Simulation summary

bare Ru(0001) as against amorphous HfO2 with 6.7 × 10¹⁴ OH/cm², initial uptake of tetrakis(tert-butoxo)hafnium after the inhibitor butanal (100 Pa; a full layer wherever it stays), precursor pressure at the surface 10 Pa
functional: transition-state theory on rev-vdW-DF2//r²SCAN+rVV10 (no better than guessing on published processes)
remark: this method missed its lab check on sticking probabilities; first steps on ideal surfaces, not a film's selectivity; one patch of a glass that a learned potential made; this approach missed its lab check on selectivity; uptake on HfO2 is rough; uptake on Ru(0001) may be too high
log10(R_Ru(0001)/R_HfO2) for uptake at 150 °C: -19.5
log10(R_Ru(0001)/R_HfO2) for uptake at 250 °C: -17.6
log10(R_Ru(0001)/R_HfO2) for uptake at 350 °C: -16.0